TcCoAl (I4mm, no. 107); r2SCAN; epitaxial strain on silicon (001) at the optimal symmetry-conserving lattice match 2.8 %; minimum matching area on Si(001) within 2% lattice mismatch 89 Å²; ε_misfit for the best simple lattice match to Si(001) without symmetry breaking 2.8 %; lattice mismatch strain with Si(001) at the best simple match 2.8 %